Computed values

B3LYP-D4/C-PCM with no outer waters run on aqueous [Ru(NH3)(OH)4(H2O)] complex, octahedral structure, 2S + 1 = 3 finished: d(Ru–NH3) = 2.139 Å, shortest bond distance r(Ru–OH) = 1.935 Å, maximum Ru–OH bond distance = 1.971 Å, Ru–OH2 bond length = 2.170 Å